The reaction Ga(C2H5)3(g) → Ga(C2H5)2* + C2H5* (dissociative adsorption; Ga(C2H5)2 goes to the N atom and C2H5 to the Al atom) at two bonded surface atoms (bare Al and bare N) on clean AlN(11-20) (1.07 nm² cell) was studied in r2SCAN+rVV10, where its newly formed Ga–N bond distance in the final state equals 1.89 Å and its newly formed C–Al bond distance in the final state equals 2.03 Å.